Simulation summary

According to r2SCAN+rVV10 on r2SCAN geometries, the recoil ejection of SiF from the surface of pristine Si(100) in the p(2×2) buckled-dimer reconstruction after an uptake of 0.8 HF nm⁻² (kick along the outward normal to the group SiF as a whole, which has 3 Si-Si bonds to the surface and whose Si lies 1.49 Å below the highest atom, 1.18 nm² cell at 0 K) (remark: the same calculation in r2SCAN missed its lab check on differences between elements' cohesive energies) has an unrelaxed binding energy of SiF (cost of removal as a neutral unit, all atoms fixed) of 6.36 eV.